First-principles data

amorphous phase of In-Ga-Zn-O with 3:2:1 cation stoichiometry, O atom (bonded to 1 In, 1 Ga and 2 Zn; 2.76 Å from the defect) at an O vacancy with one H 2.9 Å away (charge -1; as H on metal; the missing O was bonded to 1 In, 1 Ga and 2 Zn; the metals nearest to the vacant site are Ga at 1.7 Å, In at 1.9 Å, Zn at 2.2 Å, Zn at 2.3 Å and In at 3.6 Å) by LAK on r²SCAN geometries (remark: such values missed their lab check; a learned potential made the glass; it may ionize in a larger cell; metals trap two of the electrons, and in HSE06 such forms are almost never as stable as charge +1) -> ¹⁷O QCC (C_Q) -4.09 MHz